DFT results

formula  system  method  remark  result
amorphous In-Ga-O with In:Ga = 1:5  O vacancy (charge +1; the missing O was bonded to 1 In and 2 Ga; nearest metals Ga at 1.6 Å, Ga at 1.7 Å, In at 2.6 Å, Ga at 3.3 Å and In at 3.7 Å)  HSE  not checked against measurements; a learned potential made the glass  relative energy E_rel (zero at the mean of the two neighboring charge states, positive for a never-stable form) 1.54 eV
amorphous mixed oxide of indium, gallium and zinc in the atomic proportions 1:3:6  interstitial H (charge 0; as H on metal; nearest metals Zn at 1.8 Å, Zn at 1.8 Å, Zn at 2.1 Å, Zn at 2.4 Å and Ga at 3.0 Å)  HSE  not checked against measurements; a learned potential made the glass; the structure isn't a minimum in HSE06  energy of this form relative to the mean of the charge states either side, positive when it is never stable, counting only the hydride at -1 2.41 eV
InGaZnO₄ (amorphous, low density, 5.24 g/cm³)  interstitial H (charge 0; as H on metal; nearest metals Zn at 1.8 Å, In at 2.4 Å, Zn at 2.6 Å, In at 2.7 Å and Zn at 2.8 Å)  HSE  not checked against measurements; a learned potential made the glass; the structure isn't a minimum in HSE06  energy of this form relative to the mean of the charge states either side, positive when it is never stable, counting only the hydride at -1 2.02 eV
amorphous mixed oxide of indium, gallium and zinc in the atomic proportions 2:1:3  O vacancy with one H 2.9 Å away (charge 0; as H on metal; the missing O was bonded to 3 In; the metals nearest to the vacant site are In at 2.1 Å, In at 2.5 Å, In at 2.6 Å, Ga at 2.7 Å and Ga at 3.1 Å)  HSE  not checked against measurements; a learned potential made the glass; the structure isn't a minimum in HSE06; it may ionize in a larger cell  relative energy E_rel (zero at the mean of the two neighboring charge states, positive for a never-stable form) 0.47 eV